DFT results

1. adsorbate-free Co(0001), surface Co atom (bonded to 9 Co, and to O of the adsorbate; 0.1 Å above the adsorbate-free surface's top heavy atom; one of 5 alike) beside the adsorbed product of the step MoO2Cl2 → MoOCl2* + O*, surface concentration Γ = 1.19 nm⁻²: r2SCAN+rVV10 (remark: the product may have lower forms) shortest Co–Co bond 2.41 angstrom, length of the longest cobalt–cobalt bond 2.56 angstrom, cobalt–oxygen bond distance to the adsorbate 1.85 angstrom